At the r²SCAN+SOC level, SrRu2GeAs (I4mm) shows a density of states within about 0.4 eV of the Fermi energy of 0.470 states/eV per atom. According to hybrid DFT (HSE06), VMnGaC (No. 164) has a density of states within about 0.4 eV of the Fermi energy of 0.333 states/eV per atom, a spin polarization P close to the Fermi level of -6.70 % and a highest spin moment of any atom of 2.973 Bohr magnetons. According to DFT (r2SCAN), Cd substituting for Ag in PtAgBi6 (R-3) (1 in 4) (remark: doubtful) has a density of states within about 0.4 eV of the Fermi energy of 0.468 states/eV per atom. At the rev-vdW-DF2 level, ScHf3Ir12 (No. 123) shows a density of states within about 0.4 eV of the Fermi energy of 0.831 states/eV per atom.